Within PBEsol on HSE06 geometries, the (B_C–B_C) defect complex in 3C-silicon carbide (F-43m, #216) (3C polytype, charge -1, spin 1/2, about C2v symmetry, nucleus: C with 4 Si at 1.87 to 1.90 Å, 3.11 Å from the atom with the most spin, mean of 4 alike) is found to have an isotropic ¹³C hyperfine coupling a of 1.31 MHz, an axial ¹³C hyperfine coupling b (A∥ = a + 2b) of 1.20 MHz and a net spin on the atom (in its Voronoi cell) of 0.010 electrons.